Simulation summary

Q: What does PBE+U give for KFeV2O6 [P4mm]?
A: The largest on-site spin moment is 4.170 μ_B.

Q: What does mBJ give for manganite (HMnO2) (shear strain of +0.75% between the [100] and [010] directions)?
A: The largest on-site spin moment is 3.592 μ_B.

Q: What does PBE give for O2 V1 [I4/m] (under an applied pressure of 10 GPa)?
A: The largest on-site spin moment is 0.755 μ_B.

Task: estimate the HSE06 result for Al1 Cl2 Cr1 O2 [Pmm2] (+3% [010] uniaxial strain, lateral dimensions fixed).
Answer: largest on-site spin moment 2.939 μ_B

Q: What does r2SCAN give for CsFeCrF6 [Imma]?
A: The largest on-site spin moment is 3.740 μ_B.

Task: estimate the PBE result for Fe1 O2 Zn1 [C2/m] (remark: not the ground state).
Answer: largest on-site spin moment 3.316 μ_B

Q: What does PBE give for CdMnSe2 [C2/m]?
A: The largest on-site spin moment is 4.576 μ_B.

Task: estimate the PBE result for B3 Fe1 Ta2 W1 [Cmcm].
Answer: largest on-site spin moment 0.000 μ_B